compound & method & remark & result \\
\hline
AlF insertion into F$_3$Si-OH & MP2 (PySCF) & - & insertion barrier 65.36 kJ/mol; reaction energy -68.75 kJ/mol \\
Σ = 3 (111) boundary in tungsten with S_W at the site of small free volume & PET-MAD (a learned potential) & - & segregation energy per defect -3.09 eV; boundary energy -0.481 J/m²; excess volume 0.907 Å \\
S for Ge in the film (site 15, with 5 Ti and 1 Ge as neighbours) at a contact of amorphous Ti0.50(Si,Ge)0.50 on Si0.5Ge0.5, wide sample 7 & r2SCAN (VASP, relaxed) & - & segregation energy from the bulk -3.15 eV; shift of the electron barrier -0.0181 eV; volume added by the dopant 1.59 Å³ \\
a-SiO$_2$ (model C, ε = +2.0%) with O hopping via Ge-BH-Si⁴⁺ across site 46 (Ge substituting for Si⁴⁺, BH for O, θ(Si-O-Si) = 162°) & HSE & the structure didn't stay intact & formation energy relative to the atom in crystalline Si 0.274 eV; energy change in the hop -1.61 eV \\